Simulation summary

BaTaSe₃ (P2₁/c) by r²SCAN+rVV10 => average partial charge on barium by Bader partitioning 1.46 e, average partial charge on tantalum by Bader partitioning 1.68 e, average partial charge on selenium by Bader partitioning -1.04 e
GeNb4Se8 (P63/mmc) by r²SCAN => unscreened free-electron (Drude) plasma energy 1.34 eV, smallest principal Drude plasma energy ħω_p 0.80 eV, lowest plasmon frequency 0.90 eV, optical transparency window width ΔE above the plasmon 0.00 eV, absorptance averaged over the solar spectrum in the opaque limit 64 %, luminous transmittance of a 10 nm thick film 41 %
TlGaSnSe3 (Cmcm) by r²SCAN+rVV10 => 450 nm reflectance 38 %, 550 nm reflectance 39 %, 633 nm reflectance 37 %, 650 nm reflectance 37 %
Tl₄WF₇ (C2/m) by r²SCAN+U => ΔE to next VB (same spin) 0.11 eV
Mg₃CuAl₃Si₂ (P6̄2m) by r²SCAN => main component V_zz of the EFG tensor at Si -1.15 ×10²¹ V/m², Si quadrupolar asymmetry parameter η_Q 0.00
pyrochlore Gd₂Hf₂O₇ by r²SCAN => n(O 2p) per atom summed over filled states 4.9, band center ε_2p − E_VBM of occupied O states -2.06 eV
Li₄Ni₂(HPO₄)₃(PO₄) (P1) by r²SCAN+U => E_hull 47 meV per atom, density 3.08 g/cc
La₃Y₂Se₆ (R3̄m) by r²SCAN+rVV10 => average partial charge on lanthanum by Bader partitioning 1.53 e, average partial charge on yttrium by Bader partitioning 1.93 e, average partial charge on selenium by Bader partitioning -1.41 e
Ni₁₄CuGe (Amm2) by r²SCAN => ρλ figure of merit along the worst transport axis 11.6 ×10⁻¹⁶ Ω m², transport spin polarisation 46 %
Y₂ScAl (P4/mmm) by r²SCAN => absorption cross section per unit volume of a small sphere in water from 400 to 700 nm 24 μm²/μm³, absorption cross section per unit volume of a small sphere in water from 700 to 1350 nm 4.3 μm²/μm³
HfPt2Ag (I4/mmm) by r²SCAN => interband imaginary permittivity ε″ at 0.5 eV 0.33, interband imaginary permittivity ε″ at 0.75 eV 2.0, interband imaginary permittivity ε″ at 1 eV 4.7, interband imaginary permittivity ε″ at 1.25 eV 18, interband imaginary permittivity ε″ at 1.5 eV 27, interband imaginary permittivity ε″ at 2 eV 24
Ti₂AuZn (P4/mmm) by r²SCAN => absorption cross section per unit volume of a small sphere in water from 400 to 700 nm 16 μm²/μm³, absorption cross section per unit volume of a small sphere in water from 700 to 1350 nm 7.3 μm²/μm³